r2SCAN gives a (11-20) slab of CoCu$_{6}$Ni (space group No. 156) (6.2 Å film) a magnetic moment of 0.31 μB per atom. PBEsol predicts that CrIr$_{2}$Ru$_{3}$ (space group No. 38) has a volume of 13.2 Å³ per atom. PET-OMat-S+D3(BJ) (machine-learned potential) predicts that a neutral I monovacancy in HINa$_{2}$S (space group No. 11) (40-atom cell, from the pure elements) has a formation energy of 2.97 eV. r2SCAN predicts that Ag$_{2}$SSiTe$_{2}$ (space group No. 36) has an electron effective mass of 0.17 electron masses. r2SCAN gives Ni$_{2}$Se$_{4}$Zn (space group No. 141) a density of states within about 0.4 eV of the Fermi level of 0.618 states/eV per atom. SevenNet-l3i5 (machine-learned potential) gives a (110) slab of elemental ruthenium (space group No. 225) (12.0 Å film) a surface energy of 3.17 J/m². HLE17 predicts that a (110) slab of C$_{6}$Nb$_{3}$TaTi$_{2}$ (space group No. 12) (8.9 Å film) has a work function of 4.37 eV. r2SCAN predicts that Ag$_{2}$GeMgS$_{4}$ (space group No. 31) has a lattice constant a of 7.686 Å, a lattice constant b of 7.073 Å and a lattice constant c of 6.581 Å. AM05 predicts that Si-site Ge (6-fold site) in Ni$_{6}$Si$_{4}$Zr (space group No. 187) (12.5% Ge) (remark: doubtful: the average over energy may be far from the value at the Fermi level itself, and can even change the other way) has a density of states within about 0.4 eV of the Fermi level of 0.508 states/eV per atom. TM predicts that Pt substituting for Ni (site 1 of 3) in Ni3Bi2Se2 (space group C2/m) (1 in 12) (remark: doubtful: it includes the strain energy of another functional's geometry) has a substitution energy of 0.01 eV. PBEsol+D3(BJ) predicts that Al$_{6}$As$_{3}$P$_{2}$Sb (space group No. 25) (remark: doubtful: it includes the strain energy of another functional's geometry) has a formation energy of -0.33 eV per atom. HISS gives Pt-site Ga (site 2 of 3) in Ge$_{3}$NiPt$_{4}$Sr$_{2}$ (space group No. 115) (12.5% Ga) a density of states within about 0.4 eV of the Fermi level of 0.442 states/eV per atom. PBEsol gives Ir$_{2}$MgTi$_{2}$ (space group No. 127) an elastic constant C33 of 349.9 GPa, an elastic constant C44 of 43.67 GPa, a Poisson's ratio (Hill average) of 0.359, a longitudinal speed of sound in a polycrystal of 4.886 km/s, a transverse speed of sound in a polycrystal of 2.294 km/s and an elastic Debye temperature of 304.6 K. PBEsol predicts that Te-site Cl (site 3 of 3) in magnesium telluride (space group No. 160) (1 in 12) (remark: doubtful: the moment doesn't fit the electron count, so bands are partly filled on this k-mesh) has a net spin moment of the cell of 0.556 μB and a largest spin moment on one atom of 0.040 μB. HSE06 gives a (11-20) slab of AtCoO$_{6}$Sr (space group No. 149) (5.2 Å film) a surface energy of 0.86 J/m². r2SCAN predicts that a (10-10) slab of MgYZn (space group No. 189) (6.4 Å film) has a density of states within about 0.2 eV of the Fermi level of 0.994 states/eV per atom.